{"compound": "gaseous Sb(vinyl)Cl2", "system": "name: dichloro(vinyl)antimony", "method": "ωB97M-V//ωB97X-D3(BJ)", "Sb 5p weight in the excess-electron MO of the relaxed anion [%]": 77, "Cl 3p weight in the excess-electron MO of the relaxed anion [%]": 12, "C 2p weight in the excess-electron MO of the relaxed anion [%]": 10, "excess-electron orbital RMS radius (optimised anion) [Å]": 2.0}
{"compound": "gaseous SbH2(SMe)", "system": "name: dihydrido(methanethiolato)antimony", "method": "ωB97M-V//ωB97X-D3(BJ)", "Sb 5p weight in the excess-electron MO of the relaxed anion [%]": 62, "S 3p weight in the excess-electron MO of the relaxed anion [%]": 29, "share of the attached electron's orbital in the relaxed anion not accounted for by the isolated atoms' occupied shells [%]": 5, "excess-electron orbital RMS radius (optimised anion) [Å]": 2.5}
{"compound": "gaseous Sb(SH)", "system": "name: (sulfanyl)antimony", "method": "ωB97M-V//ωB97X-D3(BJ)", "Sb 5p weight in the excess-electron MO of the relaxed anion [%]": 96, "excess-electron orbital RMS radius (optimised anion) [Å]": 1.9}
{"compound": "gaseous SbH2(SiH3)", "system": "name: dihydrido(silyl)antimony", "method": "ωB97M-V//ωB97X-D3(BJ)", "remark": "the ion is at best metastable", "Sb 5p weight in the excess-electron MO of the relaxed anion [%]": 44, "Si 3p weight in the excess-electron MO of the relaxed anion [%]": 31, "Si 3s weight in the excess-electron MO of the relaxed anion [%]": 13, "H 1s weight in the excess-electron MO of the relaxed anion [%]": 7, "excess-electron orbital RMS radius (optimised anion) [Å]": 2.7}
{"compound": "gaseous SbH2I", "system": "name: dihydridoiodoantimony", "method": "ωB97M-V//ωB97X-D3(BJ)", "Sb 5p weight in the excess-electron MO of the relaxed anion [%]": 66, "I 5p weight in the excess-electron MO of the relaxed anion [%]": 30, "excess-electron orbital RMS radius (optimised anion) [Å]": 2.5}